Computed values

compound  symmetry  system  theory  result
2H-NbS2  P63/mmc  F substituting for S, 1 in 16  r2SCAN+rVV10  lattice constant a 3.317 Å; lattice constant c 12.05 Å; mean distance from the doped site to its 3 nearest neighbours 2.301 Å; change in volume per atom -1.206 %
KNa2Au3As2  R-3m  -  r2SCAN  lattice constant a 5.827 Å; lattice constant c 19.60 Å
Zn₄S₃Se  #26  -  r2SCAN  lattice constant a 3.857 Å; lattice constant b 6.682 Å; lattice constant c 12.63 Å
Al₈PAs₃Sb₄  #6  indium atom occupying an aluminum lattice site (InAl) (site 7 of 8), 1 out of 16  r2SCAN  lattice constant a 7.263 Å; lattice constant b 4.171 Å; lattice constant c 13.71 Å; mean distance from the doped site to its 4 nearest neighbours 2.699 Å; change in volume per atom 1.153 %